## Ta at the Σ13 (320)[001] symmetric tilt grain boundary in fcc Cu, substituting for Cu, 1.45 solute atoms per nm²
LAK + Landauer transport results
remark: the same calculation in r2SCAN missed its lab check on pure metals' clean boundaries; may not be converged
RA_doped − RA_clean: 0.294 fΩ m²
area-normalized resistance: 0.414 fΩ m²
⟨R⟩, average electron reflection probability: 32.5 %
specific Landauer conductance (per unit area): 0.7848 ×10¹⁵ S/m²

## Janus monolayer PbSnS₂ of SnS type with Sn–S in the top sublayer and Pb–S in the bottom sublayer, structure relaxed starting from a polar configuration
LDA results
remark: not checked against measurements
absolute VBM position (referenced to the vacuum above): -4.770 eV
CBM vs. vacuum (top surface): -3.525 eV